Task: estimate the hybrid DFT (HSE06) result for La$_{2}$Ge$_{2}$S$_{3}$OCl$_{2}$ [Pm].
Answer: electron effective mass 0.54 m₀

Q: What does r2SCAN+rVV10 give for BaSnWO6 [P312]?
A: The electron effective mass is 0.72 m₀.

Task: estimate the DFT (r2SCAN) result for BaPb$_{2}$I$_{6}$ (barium lead iodide) [R-3m].
Answer: electron effective mass 0.40 m₀

Q: What does rMS-RPBEl give for AsTeBr [P6$_{3}$mc]?
A: The electron effective mass is 0.27 m₀.

Q: What does DFT (PBEsol) give for LaBrI2 [P21/m]?
A: The electron effective mass is 2.16 m₀.

Q: What does TASK give for In$_{2}$Si$_{4}$O$_{11}$ [P-1]?
A: The electron effective mass is 0.78 m₀.

Task: estimate the DFT (PBEsol) result for CsAgO2 [Pmmm].
Answer: electron effective mass 0.79 m₀

Q: What does r2SCAN+D4 give for Cu$_{2}$TeI$_{6}$ [R-3]?
A: The electron effective mass is 0.50 m₀.

Q: What does DFT (PBEsol) give for Cd2Zn5STe6 [R3m] (remark: doubtful: the gap is so narrow that the bands may be inverted)?
A: The electron effective mass is 0.08 m₀.

Q: What does DFT (PBEsol) give for Mg$_{2}$SnGeAs$_{4}$ [I-4]?
A: The electron effective mass is 0.06 m₀.

Task: estimate the rSCAN result for Sr$_{4}$PbS$_{5}$ (strontium lead sulfide) [I4/mmm].
Answer: electron effective mass 0.24 m₀

Q: What does DFT (PBEsol) give for SrCa$_{2}$Cd$_{3}$O$_{6}$ (strontium calcium cadmium oxide) [C2/m]?
A: The electron effective mass is 0.27 m₀.

Q: What does DFT (r2SCAN) give for CsK$_{3}$S$_{2}$ (cesium potassium sulfide) [P-4m2]?
A: The electron effective mass is 0.37 m₀.

Q: What does SCAN+rVV10 give for Cs$_{3}$Li$_{3}$As$_{2}$ (cesium lithium arsenide) [R-3m]?
A: The electron effective mass is 0.23 m₀.

Task: estimate the hybrid DFT (HSE06) result for AuCuSb$_{2}$Se$_{4}$ [I-4].
Answer: electron effective mass 0.60 m₀

Task: estimate the DFT (LDA) result for Hf2SnS2Se4 [P3m1] (remark: doubtful: the gap is so narrow that the bands may be inverted).
Answer: electron effective mass 0.42 m₀